{"formula": "triclinic lithium cadmium borate", "sg": "No. 2", "xc": "r²SCAN+SOC", "valence-band spin-splitting energy [meV]": 0.00, "valence-band spin-splitting strength α_v [eV Å]": 0.00, "conduction band spin-splitting energy [meV]": 0.00, "spin-splitting parameter α of the conduction band [eV Å]": 0.00}
{"formula": "tetragonal DyNi₂P₂", "sg": "No. 139", "xc": "DFT (r2SCAN)", "average Dy Bader charge [e]": 1.64, "average Ni Bader charge [e]": -0.04, "average P Bader charge [e]": -0.78}
{"formula": "ScSe3", "sg": "Cmcm", "xc": "r²SCAN+rVV10", "intraband plasma frequency [eV]": 7.00, "rms band velocity at the Fermi level [×10⁵ m/s]": 16.1, "ρ_0λ product [×10⁻¹⁶ Ω m²]": 16.3, "lowest Drude plasma frequency [eV]": 0.50, "maximum Drude plasma frequency [eV]": 8.60, "product of bulk resistivity and mean free path (ρ_0λ) along the optimal axis [×10⁻¹⁶ Ω m²]": 10.8}
{"formula": "orthorhombic SrIrCuAl₅", "sg": "No. 44", "xc": "DFT (r2SCAN)", "Im ε_inter at ħω = 0.5 eV": 54, "Im ε_inter at ħω = 0.75 eV": 41, "Im ε_inter at ħω = 1 eV": 35, "Im ε_inter at ħω = 1.25 eV": 37, "Im ε_inter at ħω = 1.5 eV": 27, "Im ε_inter at ħω = 2 eV": 21}
{"formula": "CuGaCl4", "sg": "Pna21", "xc": "r²SCAN shifted to the HSE06 gap", "a-axis refractive index at 589 nm": 1.79, "refractive index n_b at 589 nm": 1.77, "c-axis refractive index at 589 nm": 1.80}
{"formula": "orthorhombic gold(II) fluoride", "sg": "No. 64", "xc": "r²SCAN+rVV10 shifted to the HSE06 gap", "zero-frequency electronic refractive index": 2.32, "clamped-ion dielectric permittivity ε(∞)": 5.37, "real part of the complex refractive index at 589 nm": 2.90, "zero-frequency electronic birefringence Δn(0)": 0.917, "birefringence at 589 nm": 1.698, "direct-transition absorption onset at α = 1 × 10⁴ cm⁻¹ [eV]": 2.49}
{"formula": "Fe(NH3)2PO4", "sg": "P21/c", "xc": "r²SCAN+U", "largest local spin moment inside an integration sphere [μ_B]": 4.03, "energy by which the best altermagnetic configuration is favored over the best non-altermagnetic one [meV per magnetic atom]": -7.2}
{"formula": "monoclinic Sr₄AuGa", "sg": "No. 15", "xc": "DFT (r2SCAN)", "electron occupation of the 5d subshell per gold atom": 9.9, "gold 5d band centre (filled states only, Fermi level at zero) [eV]": -4.72, "electron occupation of the 4s subshell per gallium atom": 1.7, "gallium 4s band centre (filled states only, Fermi level at zero) [eV]": -5.65, "electron occupation of the 4p subshell per gallium atom": 3.5, "gallium 4p band centre (filled states only, Fermi level at zero) [eV]": -0.91}
{"formula": "tetragonal ScZr₂Cu", "sg": "No. 99", "xc": "DFT (r2SCAN)", "d_NN(Sc–Cu) [Å]": 2.81, "d_NN(Zr–Cu) [Å]": 2.85, "nearest-neighbour Zr–Zr distance [Å]": 3.16}
{"formula": "C7H8AgN5O3", "sg": "P-1", "xc": "r²SCAN+SOC", "r²SCAN bandgap including SOC [eV]": 2.10}
{"formula": "orthorhombic Mg₂Pd₈Te", "sg": "No. 71", "xc": "DFT (r2SCAN)", "average Mg Bader charge [e]": 1.60, "average Pd Bader charge [e]": -0.46, "average Te Bader charge [e]": 0.46}
{"formula": "tetragonal YAg₂Zn₄", "sg": "No. 139", "xc": "DFT (r2SCAN)", "absolute value of the nuclear quadrupole coupling constant of zinc [MHz]": 6.35, "highest pure quadrupole resonance frequency of zinc [MHz]": 1.73}
{"formula": "Fr4BiBr", "sg": "C2/c", "xc": "r²SCAN+rVV10", "theoretical E_g^SOC [eV]": 0.00}
{"formula": "monoclinic ordered K₁.₅Li₀.₅PuS₃", "sg": "No. 12", "xc": "r²SCAN+rVV10", "E above hull [meV atom⁻¹]": 7, "cohesive energy per atom [eV/atom]": 4.24, "crystal density [g/cm3]": 4.41, "SOC-corrected formation energy [eV/atom]": -1.731}
{"formula": "rhombohedral LuAl(BO₃)₂", "sg": "No. 148", "xc": "DFT (r2SCAN)", "theoretical bandgap [eV]": 6.5}
{"formula": "tetragonal LaAgTa₂O₇", "sg": "No. 119", "xc": "DFT (r2SCAN)", "E above hull [meV atom⁻¹]": 57, "cohesive energy per atom [eV/atom]": 6.76, "crystal density [g/cm3]": 7.37, "SOC-corrected formation energy [eV/atom]": -2.879}